Au on Ga's site in zinc-blende GaAs [F-43m] (net spin 1 μB at charge -1 and 0 μB at charge -2) was studied in DFT-HSE06 (remark: such values missed their lab check), where its reorganisation energy λ for q = -1, starting at the q = -2 equilibrium geometry equals 0.12 eV, its Huang–Rhys factor S for relaxation in charge state -1 from the geometry of charge state -2 equals 9.0, its effective phonon energy at charge -1, -1/-2 configuration coordinate equals 12 meV, its reorganisation energy λ for q = -2, starting at the q = -1 equilibrium geometry equals 0.12 eV, its Huang–Rhys factor S for relaxation in charge state -2 from the geometry of charge state -1 equals 9.2 and its effective phonon energy at charge -2, -1/-2 configuration coordinate equals 12 meV.